First-principles data

rev-vdW-DF2 run on CH2 adsorbed on Mo(110) with a precoverage of 1.8 CH2CHCHCH2 nm⁻², supercell area of 1.12 nm² (remark: the layer has a lower arrangement that the search missed) finished: d(C_ads–Mo_surf), shortest = 2.21 Å, d(H_ads–Mo_surf), shortest = 2.00 Å, longest C-H bond length in the adsorbate = 1.16 Å